Computed values

[GW (G0W0@r2SCAN)] Li2ZnGeSe4 (#121): calculated band-gap energy = 2.8 eV [experiment: Li2ZnGeSe4 (monoclinic, Pc): band gap = 1.86 eV]
[HSE06] MgHgSiGeAs4 (I-4): calculated band-gap energy = 1.1 eV
[SevenNet-0 (machine-learned potential)] TaAuAl (#189): formation energy = -0.2 eV/atom
[PET-OMAD-S (machine-learned potential)] Pb3HgTe4 (#12): volume = 32 Å3/atom